First-principles data

Task: estimate the r²SCAN result for In2Se (indium selenide) (C2/m, no. 12) (-2.4% isotropic strain within the (100) plane).
Answer: theoretical band gap Eg 0.00 eV